DFT results

compound  space group  theory  Fermi-level limit for hole doping measured upward from the top of the valence band [eV]  n-type pinning energy below the conduction band minimum [eV]
monoclinic Dy<sub>2</sub>OS<sub>2</sub>  P2<sub>1</sub>/c, No. 14  r2SCAN with HSE06 band edges  0.13  -0.11
rhombohedral AgBS<sub>2</sub>  R3c, No. 161  r2SCAN with HSE06 band edges  0.04  1.42